* trigonal InAlPSb (P3m1): mBJ calculated width of the largest electronic gap close to E_F 0.790 eV, calculated HOMO-LUMO gap 0.790 eV
* orthorhombic MgH2 (Imma): GGA-PBEsol calculated width of the largest electronic gap close to E_F 2.951 eV, calculated HOMO-LUMO gap 2.951 eV
* hexagonal Na2Be3S4 (P-6m2), O_i^{×}, calculated in a cell of 27 atoms: PBE+D3 calculated width of the largest electronic gap close to E_F 2.544 eV, calculated HOMO-LUMO gap 2.544 eV
* Al3NO3 (R-3m): HSE06@PBE calculated width of the largest electronic gap close to E_F 5.606 eV, calculated HOMO-LUMO gap 5.606 eV
* inverse spinel MgFe2O4 (Imma), Zn_Mg, substituted fraction x = 1/4: HSE03 calculated width of the largest electronic gap close to E_F 2.495 eV, calculated HOMO-LUMO gap 2.495 eV, total magnetic moment per cell 0.000 μ_B, maximum spin magnetic moment on a single atom 4.207 μ_B
* monoclinic ordered Sc0.6In0.4N (C2/m), Ti_In, substituted fraction x = 1/6: LDA calculated width of the largest electronic gap close to E_F 1.076 eV, calculated HOMO-LUMO gap 0.000 eV
* monoclinic Li5TaO5 (C2/m): PBEsol0 calculated width of the largest electronic gap close to E_F 6.107 eV, calculated HOMO-LUMO gap 6.107 eV
* monoclinic Si2CO6 (C2), N_C, substituted fraction x = 1/4: HSE06@PBE (remark: doubtful) calculated width of the largest electronic gap close to E_F 2.788 eV, total magnetic moment per cell 1 μ_B
* tetragonal ordered Sn0.5Si0.5C (P-4m2): GGA-PBE calculated width of the largest electronic gap close to E_F 1.141 eV, calculated HOMO-LUMO gap 1.141 eV
* BiInSe3, v_In^{×} in a sheet, calculated in a cell of 20 atoms: HSE (remark: doubtful: the moment doesn't fit the electron count, so bands are partly filled on this k-mesh) calculated width of the largest electronic gap close to E_F 1.027 eV, calculated HOMO-LUMO gap 0.000 eV, total magnetic moment per cell 2.461 μ_B, maximum spin magnetic moment on a single atom 0.342 μ_B
* α-quartz SiO2 (P3221): LDA calculated width of the largest electronic gap close to E_F 5.827 eV, calculated HOMO-LUMO gap 5.827 eV; vs observed: band gap 9.0 eV (quartz, approximate)
* hexagonal MgY2Te4 (P-6m2): GGA-PBEsol calculated width of the largest electronic gap close to E_F 1.040 eV, calculated HOMO-LUMO gap 1.040 eV